Calculated properties

Q: What does DFT-r2SCAN give for S$_{12}$Ti$_{7}$ (space group P$\bar{1}$, No. 2)?
A: The shear modulus is 45 GPa and the Young's modulus is 109 GPa.

Q: What does DFT-r2SCAN give for Hf$_{3}$N$_{4}$Ti (space group R$\bar{3}$m, No. 166)?
A: The shear modulus is 175 GPa and the Young's modulus is 434 GPa.

Task: estimate the r2SCAN+rVV10 result for Ag2CdSnTe3S (space group P1).
Answer: shear modulus 13 GPa and Young's modulus 35 GPa

Q: What does DFT-r2SCAN give for Pd$_{5}$Pt$_{3}$ (space group R$\bar{3}$m, No. 166)?
A: The shear modulus is 62 GPa and the Young's modulus is 169 GPa.

Q: What does r2SCAN+rVV10 give for HfO$_{6}$Si$_{2}$ (space group C2/c, No. 15)?
A: The shear modulus is 62 GPa and the Young's modulus is 157 GPa.

Q: What does r2SCAN+rVV10 give for HgS$_{5}$Zn$_{4}$ (space group R3m, No. 160)?
A: The shear modulus is 29 GPa and the Young's modulus is 76 GPa.

Task: estimate the r2SCAN+rVV10 result for O$_{12}$Te$_{3}$W (space group P$\bar{1}$, No. 2).
Answer: shear modulus 116 GPa and Young's modulus 254 GPa

Q: What does r2SCAN+rVV10 give for Bi$_{2}$Ca (space group Cmcm, No. 63)?
A: The shear modulus is 21 GPa and the Young's modulus is 55 GPa.

Task: estimate the DFT-r2SCAN result for Ag$_{3}$InSr$_{4}$ (space group Pmm2, No. 25).
Answer: shear modulus 12 GPa and Young's modulus 33 GPa

Q: What does r2SCAN+rVV10 give for Ag$_{4}$Se$_{4}$Zr (space group I$\bar{4}$2m, No. 121)?
A: The shear modulus is 11 GPa and the Young's modulus is 31 GPa.

Q: What does DFT-r2SCAN give for NbO$_{6}$TiY (space group P2$_{1}$/c, No. 14)?
A: The shear modulus is 79 GPa and the Young's modulus is 205 GPa.

Task: estimate the r2SCAN+rVV10 result for Th3Sn2N2 (space group C2/m).
Answer: shear modulus 46 GPa and Young's modulus 117 GPa

Q: What does r2SCAN+U give for ZrV3O9 (space group Cc)?
A: The shear modulus is 42 GPa and the Young's modulus is 100 GPa.

Task: estimate the r2SCAN+rVV10 result for Cu$_{3}$STaTe$_{3}$ (space group R3m, No. 160).
Answer: shear modulus 26 GPa and Young's modulus 65 GPa

Q: What does DFT-r2SCAN give for pyrite-type PtBi2 (space group Pa-3)?
A: The shear modulus is 33 GPa and the Young's modulus is 90 GPa.

Task: estimate the DFT-r2SCAN result for As$_{12}$La$_{5}$Ru$_{19}$ (space group P$\bar{6}$2m, No. 189).
Answer: shear modulus 75 GPa and Young's modulus 199 GPa